Computed values

According to transition-state theory on ωB97M-V//r2SCAN+rVV10, the reaction O-H* + SbI3 → O-SbI2* + HI (first ligand exchange) on α-cristobalite SiO₂(101) surface with a single-silanol density of 4.9 nm⁻² (lateral cell area of 1.63 nm²) (remark: r2SCAN+rVV10 missed its lab check on barriers; a higher saddle may lie on the way; the products lie above the transition state) has a log k (base 10, s⁻¹) referenced to the adsorbed state, T = 300 °C of 3.3 and a log k (base 10, s⁻¹) referenced to the adsorbed state, T = 400 °C of 4.6.